Compound	Symmetry	Theory	Volume [A^3/atom]
Tl$_{2}$SrAs$_{2}$O$_{7}$	R$\bar{3}$m	r²SCAN	20.2